| Compound | Space group | System | Theory | Remark | Isotropic ⁹³Nb hyperfine coupling a [MHz] |
|---|---|---|---|---|---|
| monoclinic HfO2 | P2_1/c, monoclinic | Nb on the Hf site complexed with Sn on the Hf site, charge -2, spin 1/2, about C1 symmetry, nucleus: Nb with 7 O at 1.95 to 2.28 Å, part of the defect and with the most spin | r2SCAN on HSE06 geometries | transition-metal guests' couplings missed their lab check; much of the isotropic part may be the PAW potential's error; the PAW potential put a test molecule's isotropic part far off; the orbital term is left out, and may be large; in a test radical the isotropic part was over 25% off the all-electron value | -288 |